Simulation summary

Within r2SCAN+rVV10 on rescaled rev-vdW-DF2 geometries, subsurface O interstitial at the Si-terminated NbSi<sub>2</sub>(10-12) surface (least tightly bound of 10 adsorbed O per cell (9.8 per nm²), incorporated at its most favorable site up to 2.15 Å into the slab, with the others kept on the surface) (remark: the same calculation in rev-vdW-DF2 missed its lab check on pure metals; the layer reconstructs the surface, and other reconstructions may be lower; metastable, as a structure with another adatom moved lies lower; reference state: metastable, as a structure with one of the layer's atoms under the surface lies lower) is found to have an energy relative to the adsorbed state O* of 0.20 eV.
Within r2SCAN+rVV10 on rescaled rev-vdW-DF2 geometries, O at a subsurface interstitial site of the CsCl-structured RuSi(110) surface terminated by both Ru and Si (least tightly bound of 7 adsorbed O per cell (9.6 per nm²), incorporated at its most favorable site up to 2.15 Å into the slab, with the others kept on the surface) (remark: the same calculation in rev-vdW-DF2 missed its lab check on pure metals; the layer reconstructs the surface, and other reconstructions may be lower; a whole plane shifted sideways, so it may depend on the slab's size; metastable, as a structure with another adatom moved lies lower; reference state: metastable, as a structure with another adatom moved lies lower) is found to have an energy relative to the adsorbed state O* of 0.97 eV.
subsurface interstitial O under the W(110) surface (the most weakly bound atom of an adsorbed layer of 10.5 O atoms/nm² (6 per cell), with the others left on the surface, most stable site 2.15 to 4.3 Å deep) was studied in BEEF-vdW on rescaled rev-vdW-DF2 geometries (remark: the same calculation in rev-vdW-DF2 missed its lab check on pure metals), where its energy relative to the adsorbed state O* equals 4.69 eV.